Simulation summary

- diamond cubic silicon, substitutional Zn atom adjacent to a substitutional Ge atom, charge +1, spin 3/2, about C3v symmetry, nucleus: Zn with 3 Si at 2.44 to 2.45 Å and 1 Ge at 2.49 Å, part of the defect and with the most spin: DD-PBE0 on HSE06 geometries (remark: the ground state is unsure; probably depends on the cell's size; sensitive to the k-mesh; the isotropic part lacks core polarization) isotropic part of the zinc-67 hyperfine coupling -12.8 MHz, ⁶⁷Zn anisotropic hyperfine constant b (A∥ = a + 2b) 0.00 MHz
- gas-phase electron-impact dissociative ionization HfO + e⁻ → O⁺ + Hf + 2e⁻: PBE0-D3(BJ)//ωB97X-D3(BJ) (remark: not checked against measurements; includes a large, rough spin-orbit shift; an atom's spin-orbit lowering may be too small) 0 K thermochemical threshold energy 21.99 eV
- amorphous indium gallium zinc oxide with an atomic ratio of In:Ga:Zn = 1:1:2, O atom (bonded to 2 Ga and 2 Zn; to 2 Ga and 1 Zn without the defect; 3.24 Å from the defect) at an O vacancy (charge 0; the missing O was bonded to 1 In and 2 Ga; nearest metals Ga at 1.5 Å, Ga at 1.6 Å, In at 2.3 Å, Zn at 3.1 Å and Ga at 3.4 Å): HSE06 on r2SCAN geometries (remark: such values missed their lab check; a learned potential made the glass) electric quadrupole coupling constant C_Q of the O-17 nucleus 3.31 MHz
- the aqueous conversion of [Zr(C2H5O7P2)(OH)(H2O)4] (dodecahedral, singlet, ligand bound by 3 phosphoryl O, protonated at alcohol O and phosphoryl O) to [Zr(C2H5O7P2)(OH)(H2O)3] (pentagonal bipyramidal, singlet, ligand bound by 3 phosphoryl O, protonated at alcohol O and phosphoryl O), balanced by liquid water; ligand, in any protonation state: 1-hydroxyethane-1,1-diphosphonate: PBE0-D3(BJ)/SMD//B3LYP-D4 with no outer waters (remark: not checked against measurements) change in standard Gibbs free energy at 25 °C -8.7 kJ mol⁻¹
- the (43-74) twin boundary in hcp Ru: LAK + Landauer transport (remark: the same calculation in r2SCAN missed its lab check; a lower structure may exist) areal resistance 0.562 fΩ m², mean probability of electron backscattering at the interface 47.2 %, Landauer conductance per unit cross-sectional area 0.8385 ×10¹⁵ S/m²
- a-AuAl₂, melt-quenched: LDA on PBEsol geometries (remark: a learned potential made the glass) N(EF) 0.32 states/(eV atom), energy above the Fm-3m crystal 0.230 eV/atom
- zinc-blende InAs in F-43m, C on In's site, charge +1, no free-carrier scattering, 1e20 defects/cm³: HSE06 (partly with r2SCAN force constants) + T-matrix and Boltzmann transport (remark: the same calculation in r2SCAN missed its lab check on dopants that give free carriers; the defect's scattering is probably a little low; from a small supercell, whose images affect the defect strongly) kL (T = 300 K, boundary scattering length 20 nm) 2.66 W m-1 K-1, kL (T = 300 K, boundary scattering length 100 nm) 5.29 W m-1 K-1, kL (T = 300 K, boundary scattering length 1000 nm) 10.5 W m-1 K-1
- amorphous indium gallium zinc oxide with an atomic ratio of In:Ga:Zn = 5:1:6, O atom (bonded to 2 In and 2 Zn; 3.21 Å from the defect) at interstitial H (charge +1; as a hydroxyl; nearest metals Zn at 2.6 Å, Ga at 2.7 Å, Zn at 2.8 Å, Zn at 2.8 Å and In at 2.9 Å): r2SCAN meta-GGA (remark: such values missed their lab check; a learned potential made the glass) electric quadrupole coupling constant C_Q of the O-17 nucleus 3.10 MHz, EFG asymmetry parameter η 0.82
- polar orthorhombic (Pca21) ZrO₂ with Mg on 3.12% of the cation sites and compensating vacancies on 1.56% of the O sites, clamped to the polar phase's (111) plane at +3% biaxial strain, in its own lowest orientation, one quasi-random Zr31MgO63 cell: DFT-LDA (remark: not checked against measurements; the best-oriented polar phase is strongly distorted) shortest lattice parameter of the pseudocubic cell 5.079 Å, bpc (apc ≤ bpc ≤ cpc) 5.088 Å, maximum pseudocubic lattice parameter 5.228 Å
- Cl-covered Si(001)-2×1, with one C atom just under the site, reaction SiH4(g) + Cl* → H* + SiH3Cl(g) (exchange with a surface group; the two bonds swap partners) at a surface Si atom, 2.36 nm² cell: ωB97M-V//r2SCAN+rVV10 with a CCSD(T) cluster correction (remark: not checked against measurements) precursor-state adsorption energy before reaction (negative = bound) -0.16 eV, reaction energy after desorption of the gaseous product, relative to the separated reactants -0.06 eV, energy of the adsorbed products relative to the separated reactants, before desorption -0.31 eV, desorption energy of the gas-phase product 0.25 eV
- reaction Rh(CH2CHCH)* → Rh* + CH2CHCH* on Si-terminated MnP-type RhSi(011) (axes b < a < c): harmonic transition-state theory on RPBE//rev-vdW-DF2 (remark: DFT didn't follow the whole path) log10 k_fwd (s⁻¹) at 200 °C 9.8, log10 k_fwd (s⁻¹) at 300 °C 10.3, log10 k_fwd (s⁻¹) at 400 °C 10.7, lg(k_rev/s⁻¹) at 300 °C, site-normalised, unit coverages 11.7
- gas-phase reaction AsH2(SMe) → AsH2 + SMe: r2SCAN-D4//PBE0-D3(BJ) (remark: not checked against measurements) DH_298 (bond dissociation enthalpy) 232.0 kJ mol⁻¹
- cubic indium phosphide in F4̄3m, Si at the P position, charge -1, atom: Si with 4 In at 2.53 Å, part of the defect: r2SCAN meta-GGA ground-state partial charge on silicon from Bader analysis -0.34 e
- homogeneous gas reaction MoOF₄ + NH₃ → Mo(NH₂)(OH)F₄ (addition route): transition-state theory with Eckart tunneling on PBE0-D3(BJ)//ωB97X-D3(BJ) (ωB97X-V for some structures) (remark: not checked against measurements; may be far slower at low pressure) log10(k∞/cm³ molecule⁻¹ s⁻¹) at 100 °C -32.3, log10(k∞/cm³ molecule⁻¹ s⁻¹) at 200 °C -28.3, log10(k∞/cm³ molecule⁻¹ s⁻¹) at 300 °C -25.6, log10(k∞/cm³ molecule⁻¹ s⁻¹) at 400 °C -23.7
- amorphous indium gallium zinc oxide with an atomic ratio of In:Ga:Zn = 3:1:2, In atom (with a share of the trapped electrons; neighbours O at 2.08, 2.16, 2.17 and 2.57 Å; nearest metal Zn at 3.14 Å; 3.02 Å from the defect) at interstitial H (charge -1; as a hydroxyl; nearest metals Zn at 2.5 Å, Ga at 2.9 Å, In at 2.9 Å, Ga at 2.9 Å and In at 3.0 Å): r2SCAN meta-GGA (remark: not checked against measurements; a learned potential made the glass; it may ionize in a larger cell; metals trap two of the electrons, and in HSE06 such forms are almost never as stable as charge +1; without the cell's charged background, about 0.2 eV higher per unit of positive charge; with the core hole its sign may differ) In 1s binding energy shift without final-state effects, relative to the In average in the defect-free film 0.08 eV, initial-state chemical shift of the In 1s XPS binding energy from the same atom's defect-free value 0.03 eV
- non-crystalline Al₂O₃ with 7.2 surface OH groups per square nanometer, reaction O-[C3H9Si]* + WCl5 → O-WCl4* + [C3H9Si]Cl at a full inhibitor layer of (dimethylamino)trimethylsilane (bound by SiMe3(NMe2) + H* → SiC3H9* + C2H7N; 2.7 per nm²), less one molecule per cell,, 1.11 nm² cell: optB88-vdW//r2SCAN+rVV10 (remark: not checked against measurements; one patch of a glass that a learned potential made; the slab has a lower form) TS energy relative to separated reactants -0.17 eV, activation barrier from the adsorbed state 1.52 eV, reaction energy from the separated reactants to the adsorbed products -1.76 eV, overall energy change of reaction from isolated reactants to isolated products -1.15 eV